compound & case & functional & remark & shortest nonbonded Cl···H distance between adsorbate Cl and surface H [Å] & maximum change in Si–Cl bond length upon adsorption [Å] \\
\hline
SiMe3Cl adsorbed on hydroxylated MgO(111), with 13.1 bridging OH per nm² & coverage 1.09 per nm², intact & r2SCAN+rVV10 & - & 2.76 & 0.017 \\
SiMe3Cl adsorbed on AlN(10-10), with one OH on each top Al and one H on each top N & non-dissociative adsorption, θ = 1.08 nm⁻² & r2SCAN+rVV10 & the surface is metastable, as it has a lower form & 2.64 & 0.020 \\